When the (100) facet of Ag2NiZn5 (I4/mmm, no. 139) (film thickness 6.0 Å) is calculated with GAM (remark: doubtful), the density of states within about 0.2 eV of the Fermi level is 0.415 states/eV per atom.
When Sr2Pd3GaGe4 (C222) is calculated with N12, the density of states within about 0.4 eV of the Fermi level is 0.427 states/eV per atom.
When an isolated sheet of PPdS (Pbcn, no. 60) (1-layer-thick film) is calculated with SCAN+rVV10, the electron affinity is 4.47 eV.
When HfSiW (Pnma, no. 62) is calculated with HSE03, the density of states within about 0.4 eV of the Fermi level is 0.328 states/eV per atom.